Computed values

| Formula | Symmetry | System | Functional | Mean density of states in a window of roughly ±0.2 eV centred on E_F [states/eV per atom] |
|---|---|---|---|---|
| Ir7Ag | P4/mmm | (110) biaxial strain, ε = -1.5% | rSCAN | 0.845 |
| MgScPt | Cmcm | -3% biaxial strain in the (001) plane | MN12-SX | 0.468 |
| Ca2PdPt | Fm-3m | - | OFR2 | 0.240 |
| GaNi5As | P4/mmm | - | LAK | 0.240 |